- a single Si adatom on Au(111): r2SCAN+rVV10 distance to the nearest Au atom (at its lowest site) 2.38 Å, height above the clean surface's outermost atom (at its lowest site) 1.62 Å, Bader charge (at its lowest site) 1.00 e, magnitude of its Hirshfeld spin moment (at its lowest site) 0.00 μB, energy in the hcp hollow less that in the fcc hollow 0.113 eV